DFT results

At the r2SCAN, for the best-conducting or the mean polarisation level, CaSe2Th in R-3m, no. 166 shows a lowest plasmon energy (best-conducting or mean polarization) of 1.87 eV. At the r2SCAN, for the best-conducting or the mean polarisation level, Ti2AlC MAX phase in P63/mmc shows a lowest plasmon energy (best-conducting or mean polarization) of 16.83 eV. According to r2SCAN+rVV10, for the best-conducting or the mean polarisation, Li2ZnIn in F-43m has a lowest plasmon energy (best-conducting or mean polarization) of 2.11 eV. At the r2SCAN+rVV10, for the best-conducting or the mean polarisation level, BiIn3Li in P4mm, no. 99 (wavelength: 532, thickness: 10) shows a lowest plasmon energy (best-conducting or mean polarization) of 12.38 eV. According to r2SCAN, for the best-conducting or the mean polarisation, rock-salt zirconium monophosphide (remark: above a zero of ε1 at 1.99 eV that is too damped to count) has a lowest plasmon energy (best-conducting or mean polarization) of 18.87 eV. According to r2SCAN, for the best-conducting or the mean polarisation, AuInMg in P42/mmc, no. 131 has a lowest plasmon energy (best-conducting or mean polarization) of 8.48 eV. According to PBE, for the best-conducting or the mean polarisation, KO6SrTa2 in P4/mmm, no. 123 (wavelength: 633, thickness: 10) has a lowest plasmon energy (best-conducting or mean polarization) of 1.80 eV. According to r2SCAN, for the best-conducting or the mean polarisation, Li3Mg4Ge4 in P-43m has a lowest plasmon energy (best-conducting or mean polarization) of 2.52 eV.